First-principles data

Calculations on 8H-ZnS (biaxially strained by -2.4% in the (11-20) plane) with PBEsol yield a hole effective mass mh* harmonically averaged over directions of 0.395 m_e, a strain energy Es of 9.856 meV atom⁻¹ and a ⟨σ∥⟩ (tension positive) of -3.263 GPa. Experiment gives unstrained ZnS (phase not stated) a hole mass of 0.58 m_e. With PBEsol+D3(BJ), we obtain for triclinic tetrathiafulvalene (C6H4S4) (under 1 GPa pressure) a hole effective mass mh* harmonically averaged over directions of 2.123 m_e. Calculations on Pb4SnSe3Te2 in I4mm with r²SCAN yield a hole effective mass mh* harmonically averaged over directions of 0.192 m_e. With r²SCAN, we obtain for ScInS2 in P63/mmc a hole effective mass mh* harmonically averaged over directions of 0.298 m_e. Calculations on defect chalcopyrite Ga2HgSe4 (+3% uniaxial deformation along [001]) with PBEsol yield a hole effective mass mh* harmonically averaged over directions of 0.211 m_e, a strain energy Es of 2.162 meV atom⁻¹ and a uniaxial stress (tension positive) of 0.977 GPa. With r2SCAN+D3(BJ), we obtain for C8H16N2O8S2 in P-1 (-1% uniaxial strain along [001]) (remark: doubtful) a hole effective mass mh* harmonically averaged over directions of 7.169 m_e. With r²SCAN, we obtain for ordered Hf0.25Zr0.75O2 in P1 a hole effective mass mh* harmonically averaged over directions of 1.903 m_e. With PBEsol, we obtain for Hg2Ag3CuSi2S8 in P1 (under 0.5 GPa pressure) a hole effective mass mh* harmonically averaged over directions of 0.499 m_e. Calculations on BeCd6S3Te4 in R3m with r²SCAN yield a hole effective mass mh* harmonically averaged over directions of 0.300 m_e. With SG4, we obtain for KLiZn3O4 in Cm (+1.5% biaxial strain in the (001) plane, other dimensions held) a hole effective mass mh* harmonically averaged over directions of 1.064 m_e. Calculations on C20H14S2 in P21/c (at 4 GPa) with SCC-DFTB+LJ (tight binding) (remark: doubtful) yield a hole effective mass mh* harmonically averaged over directions of 4.403 m_e. With r²SCAN, we obtain for PdK2S2 in Cmc21 (remark: doubtful) a hole effective mass mh* harmonically averaged over directions of 1.577 m_e. Calculations on CaZnPH in P63mc with r²SCAN yield a hole effective mass mh* harmonically averaged over directions of 0.420 m_e. With SCAN+rVV10, we obtain for FeAsP in P2/m a hole effective mass mh* harmonically averaged over directions of 0.494 m_e. Calculations on CClN in Pmmn (under 4.5 GPa pressure) with r2SCAN+D3(BJ) yield a hole effective mass mh* harmonically averaged over directions of 1.870 m_e. Calculations on AlIn2As3 in Imm2 with mBJ yield a hole effective mass mh* harmonically averaged over directions of 0.199 m_e.